Computed values

Ca4AsSe2Cl in I4/mmm; SCAN+rVV10 (remark: doubtful); conduction-band effective mass 0.41 m₀
Mn5Si2Al in I4/mmm; DFT (PBEsol); single-crystal elastic constant C44 151.6 GPa; isotropic Poisson ratio (VRH) 0.283; aggregate compressional wave velocity V<sub>P</sub> 7.123 km s⁻¹; transverse sound velocity v<sub>t</sub> of the polycrystalline aggregate 3.920 km s⁻¹; θ<sub>D</sub>^el 583.9 K
LiSc<sub>2</sub>Mg<sub>2</sub> in I4/mmm, no. 139, under biaxial strain of +1% in the (100) plane; MVS (remark: doubtful: the average over energy may be far from the value at the Fermi level itself, and can even change the other way); electronic DOS in a window of about ±0.2 eV centered on the Fermi energy 0.729 states/eV per atom
Pd<sub>4</sub>La<sub>2</sub>As<sub>3</sub>Sb in P-4m2, no. 115; PET-OMat-S (machine-learned potential) (remark: without LO-TO splitting); maximum zone-center phonon frequency (no LO-TO splitting) 225 1/cm